{"formula": "C₁₁H₁₂N₂O₂", "sg": "P2₁, monoclinic", "xc": "r2SCAN+rVV10", "formation enthalpy [eV per atom]": -0.23}